Calculated properties

* Ge(111) with a full layer of H, one on each top Ge atom, etch step (*Ge)2GeI2 + I(g) → (*Ge)GeI3 + *Ge• (I• breaking the Ge-Ge back bond; once the site has reacted with 1 HI), 1.25 nm² cell: rev-vdW-DF2//r²SCAN+rVV10 (remark: not checked against measurements; its electronic state is in doubt; without the halogen atom's spin-orbit coupling) ΔE from the separated reactants to the product -0.99 eV
* (110)-oriented silicon in which every top surface atom carries one H atom, etch step (*Si)SiH3 + *Si-H → *Si-*Si + SiH4(g) (SiH4 leaving, with a neighbour's H; once the site has reacted with 2 H2), 1.25 nm² cell: RPBE//r²SCAN+rVV10 (remark: r2SCAN+rVV10 missed its lab check on desorption; may include the relief of strain in an etched pit) ΔE for the reaction giving separated products -0.87 eV, desorption energy of the gas-phase product -0.24 eV
* reaction Al(Me-amd)(CH3)* → Al(CH3)* + Me-amd* on Al/Cu-terminated θ-CuAl2(101), Me-amd: N,N'-dimethylacetamidinate: RPBE//rev-vdW-DF2 (remark: this method puts whole depositions too far uphill) ΔE of reaction with adsorbates at infinite separation 0.14 eV
* reaction Hf(CH3O)(MeCp)2(CH3)(NH3)* → Hf(CH3O)(MeCp)2(CH3)* + NH3* on Hf/N-terminated HfN(100): optB88-vdW//rev-vdW-DF2 (remark: this method puts whole depositions too far uphill) ΔE of reaction with adsorbates at infinite separation -0.16 eV
* vitreous TiSi$_2$O$_6$, reaction Si-O + H2O → Si-OH + H-O of one molecule with one Si-O bond, at one 1.61 Å bond picked for a low transition state, with the attacked Si bonded to 4 O, and the leaving O to 1 Si and 2 Ti at angles of 111° and 138° to the bond: r²SCAN+rVV10 (remark: this method missed its lab check on reaction energies; a learned potential made the glass; other bonds change too; the search is unsure in glasses with a metal; the attacked bond doesn't fully break; counted from a lower form of the glass) energy of reaction from the separated gas molecule and glass, negative when energetically favored -0.49 eV
* H transfer to the surface (SiH$_3$Cl* → SiH$_2$Cl* + H*) on the Si-terminated (112) slab of tetragonal MoSi$_2$ with a preadsorbed I layer of 5.6 atoms nm⁻², 1.24 nm² cell: r²SCAN+rVV10//rev-vdW-DF2 (remark: not checked against measurements; the surface itself rearranges; the layer rearranges into a higher form than its reference, and a lower one may exist; an adsorbed state may be short-lived; the search may have missed a lower arrangement of the layer) ΔE of reaction with adsorbates at infinite separation -0.07 eV
* the reaction Hf(CH3O)(MeCp)2* → Hf(CH3O)(MeCp)* + (MeCp)* on Si-terminated HfSi(210) (axes b < c < a): r²SCAN+rVV10//rev-vdW-DF2 (remark: this method puts whole depositions too far uphill) ΔE of reaction with adsorbates at infinite separation -0.23 eV
* vitreous Al$_2$SiO$_5$, reaction Al-O + HCl → Al-Cl + H-O of one molecule with one Al-O bond, at one 1.92 Å bond picked for a low transition state, with the attacked Al bonded to 5 O, and the leaving O to 3 Al at angles of 124° and 127° to the bond: rev-vdW-DF2 on r²SCAN+rVV10 geometries (remark: the same calculation in r2SCAN+rVV10 missed its lab check on reaction energies; a learned potential made the glass; the search is unsure in glasses with a metal) energy of reaction from the separated gas molecule and glass, negative when energetically favored -0.73 eV
* Si0.5Ge0.5(100)-(2×1), with one Cl on each dimer atom, etch step (*Si)SiCl3 + *Ge-Cl → *Si-*Ge + SiCl4(g), where the two that stay were already bonded before the step (SiCl4 leaving, with a neighbour's Cl; once the site has reacted with 2 HCl), at the Si that starts bonded to Cl at 2.04, Cl at 2.04, Cl at 2.04 and Si at 2.38 Å, whose 2.38 Å bond breaks, 1.22 nm² cell: HSE06-D3(BJ)//r²SCAN+rVV10 with a ωB97M-V cluster correction (remark: not checked against measurements; includes the strain of a crowded layer; may include the relief of strain in an etched pit; one random arrangement of the alloy) ΔE to the adsorbed products, before desorption 0.56 eV
* CF* → C* + F* on Rh(100): r²SCAN+rVV10//rev-vdW-DF2 (remark: not checked against measurements) ΔE of reaction with adsorbates at infinite separation -0.61 eV
* the reaction AlH3(N(CH3)3)* → AlH2(N(CH3)3)* + H* on Al/Ru-terminated RuAl(110): rev-vdW-DF2 (remark: this method puts whole depositions too far uphill) ΔE of reaction with adsorbates at infinite separation -0.33 eV
* the reaction CH2C(C)CH2* → CH2C(C)CH* + H* on Al/Cu-terminated η2-CuAl(001) (axes b < c < a): optB88-vdW//rev-vdW-DF2 (remark: not checked against measurements) ΔE of reaction with adsorbates at infinite separation 1.08 eV